Calculated properties

Hf3 P4 in #220, (611) slab / r2SCAN / specific surface energy 1.13 J m-2
Cd3Cr9TeS15 in P1, (100) surface / r2SCAN (remark: may be polar) / specific surface energy 0.82 J m-2